DFT results

formula & symmetry & system & functional & remark & result \\
\hline
a parallel bilayer of HfSe2 in AbC BcA stacking & - & sites lettered from the bottom, anions in capitals & HSE06-D3(BJ) on r²SCAN+rVV10 geometries & not checked against measurements; sensitive to the layer spacing, which this method didn't relax & E − E(AbC AbC) 39.83 meV per unit cell \\
OH-terminated amorphous InGaZnO$_4$ (6.9 OH nm⁻²) & - & reaction MoO2Cl2 → MoO2Cl* + Cl* at a full inhibitor layer of (dimethylamino)trimethylsilane (bound by SiMe3(NMe2) + H* → SiC3H9* + C2H7N; 3.4 per nm²), less one molecule per cell,, 10 Pa gas pressure, 1.16 nm² cell & transition-state theory on rev-vdW-DF2//r²SCAN+rVV10 & not checked against measurements; one patch of a glass that a learned potential made; the product can fall back, so it assumes a further step that takes 1 s; the slab has a lower form; with estimated vibrations & log10(r$_{net}$ / s⁻¹) per site at 250 °C, competing reactions neglected 0.0; log10(r$_{net}$ / s⁻¹) per site at 400 °C, competing reactions neglected -2.9; log10(r$_{net}$ / s⁻¹) per site at 550 °C, competing reactions neglected -4.7 \\
MoF(ads) + H(ads) → Mo(ads) + HF(ads) on Si-terminated Mo$_5$Si$_3$(110) & - & - & RPBE//rev-vdW-DF2 & this method puts whole depositions too far uphill & ΔE$_{rxn}$ (species adsorbed separately) 2.21 eV \\
2×1-reconstructed Si(100) with both atoms of each dimer terminated by one H apiece & - & PCl3 adsorbed, 1.18 nm² surface unit cell & rev-vdW-DF2//r²SCAN+rVV10 & not checked against measurements & molecular E$_{ads}$, negative for exothermic adsorption -0.32 eV \\
isolated slab with 5 metal-atom layers built from bulk P42/nmc ZrO$_2$ in the (110) orientation & - & indices in the a, b, c = 3.6, 3.6, 5.2 Å setting, adsorbate-free, no symmetry breaking allowed & r²SCAN+rVV10 & not checked against measurements; keeps its phase only while its symmetry is held & surface formation energy (mean of both faces) 2.22 J/m2; ΔE vs. bulk monoclinic (P21/c) 793.6 meV per cation; E − E$_{min}$ (E$_{min}$: lowest energy found for this film) 175 meV per cation; absolute value of the vacuum-level discontinuity across the film 0.00 eV \\
Ta & Im-3m & Cu on Ta's site at the 1/2⟨111⟩ screw dislocation, Burgers vector 1/2⟨111⟩, line along ⟨111⟩, one defect per 8.5 Å of line & GGA-PBEsol & the same calculation in r2SCAN missed its lab check & defect–dislocation binding energy, positive for attraction 0.25 eV \\
rhodium metal & Fm$\bar{3}$m & molybdenum replacing rhodium at the intrinsic stacking fault on the (111) plane & r²SCAN & not checked against measurements & segregation energy at the site closest to the fault plane (negative = bound) -0.170 eV \\
amorphous In-Ga-Zn oxide (In:Ga:Zn = 2:1:1) & - & In atom (bonded to 5 O; to 6 O without the defect; 2.43 Å from the defect) at an O vacancy (charge +2; the missing O was bonded to 3 In and 1 Zn; nearest metals In at 2.1 Å, In at 2.4 Å, Zn at 2.5 Å, In at 2.8 Å and Zn at 3.1 Å) & r²SCAN & such values missed their lab check, which had only other elements; a learned potential made the glass; includes a lasting rearrangement of the glass; the sign means little, as η is near 1 & C_Q(¹¹⁵In) 323 MHz; EFG tensor asymmetry 0.93 \\
HfSiO4 & I41/amd & N on O's site next to a vacancy of O, charge 0, spin 1/2, about Cs symmetry, nucleus: Si with 1 N at 1.63 Å and 2 O at 1.64 Å, with the most spin & r²SCAN on HSE06 geometries & this charge is never the stable one & ∫(ρ↑ − ρ↓) dV over the atom's Voronoi cell 0.456 electrons \\
gas-phase ligand exchange Ru(dmpd)2 + AlH3 → RuH(dmpd) + AlH2(dmpd) & - & dmpd: 2,4-dimethylpentadienyl & ωB97X-D3(BJ) & - & length of the first reactant's ruthenium–carbon bond undergoing reaction 2.15 Å; MBO of the reacting Ru–C bond in reactant 1 2.79; Hirshfeld charge of Ru in the first reactant 0.38 e; internuclear distance of the reacting Al–H bond in the second reactant 1.59 Å; Mayer bond index for the Al-H bond that reacts in the second reactant 0.95; Hirshfeld partial charge on the Al atom of the second reactant 0.49 e \\
gas-phase reaction Cr(CO)4 → Cr(CO)3 + CO & - & - & PBE0-D3(BJ) & - & Cr-L bond length in the reactant (L = leaving ligand, bound through C) 1.890 Å; total Wiberg-Mayer bond order to the leaving ligand 0.84; relaxed force constant (1/compliance constant) of the scissile bond 221 N/m; Bader fragment charge of the leaving ligand before dissociation -0.26 e; electronic dissociation energy to unrelaxed fragments 287 kJ/mol \\
Si–Ge bond cleavage in SiH$_3$-GeH$_3$ (a cluster model of SiGe) by HF$_2$⁻ in aqueous solution & - & 3 additional explicit water molecules, 1 M etchant, associative mechanism & PBE0-D3(BJ)/SMD//B3LYP-D4 & this method missed its lab check; ωB97M-V's barriers for Ge and SiGe are far above those from measured etch rates & maximum Gibbs energy rise from the reactants or any minimum to a later transition state at 25 °C 84.6 kJ/mol; base-10 logarithm of the per-bond Eyring rate in s⁻¹ at 25 °C and an etchant concentration of 1 mol L⁻¹ -2.0 \\
Ge-Ge bond oxidation by aqueous peracetic acid (Ge cluster model Ge(GeH$_3$)$_3$-GeH$_3$) & - & oxidation in a single elementary step, 1 molar etchant, 3 more waters included explicitly & PBE0-D3(BJ)/SMD//B3LYP-D4 & this method missed its lab check & G(reactant complex) − G(separated reactants) at 25 °C 23.8 kJ/mol; Gibbs energy of the transition state relative to the separated reactants (2 Ge-O bonds form, Ge-Ge breaks and O-O breaks, 25 °C) 130.0 kJ/mol; G(product complex) − G(separated reactants) at 25 °C -304.0 kJ/mol \\
gold & Fm$\bar{3}$m & isolated [100] nanowire with a diameter of 0.47 nm, made, 4 atoms per unit cell, T = 300 K, transport along the wire axis & PBEsol on rescaled r²SCAN geometries & not checked against measurements & Sharvin conductance 3.00 G₀; area-specific ballistic conductance G$_{bal}$/A 1.40 ×10¹⁵ S/m²; conductance per unit cross section relative to bulk in the ballistic limit 1.58; σ/σ$_{bulk}$ (same constant τ) 0.998 \\
Ir & Fm-3m & Sn on Ir's site at the 1/2⟨110⟩ 60° dislocation, Burgers vector 1/2⟨110⟩, line along ⟨110⟩, glide plane (111), one defect per 8.1 Å of line & RPBE on PBEsol geometries & the same calculation in r2SCAN missed its lab check in other metals & defect–dislocation binding energy, positive for attraction 1.04 eV \\
Si0.5Ge0.5(100), with OH on each dimer's Si and H on its Ge, on alternate sides of the row & - & etch step (*Ge)(*GeH)(*Si)Si(OH) + HF(g) + HF(g) → (*Ge)(*GeH)SiF(OH) + *SiH + HF(g) (HF breaking the Si-Si back bond, with a second HF as the proton's relay), at the Si that starts bonded to O at 1.66, Si at 2.36, Ge at 2.40 and Ge at 2.47 Å, whose 2.36 Å bond breaks, 1.22 nm² cell & transition-state theory on HSE06-D3(BJ)//r²SCAN+rVV10 with a ωB97M-V cluster correction & r2SCAN+rVV10 missed its lab check on barriers; one random arrangement of the alloy & log₁₀[k(25 °C)/s⁻¹] for reaction from the adsorbed complex -14.4; log₁₀[k(250 °C)/s⁻¹] for reaction from the adsorbed complex -2.7; log₁₀[k(600 °C)/s⁻¹] for reaction from the adsorbed complex 3.5 \\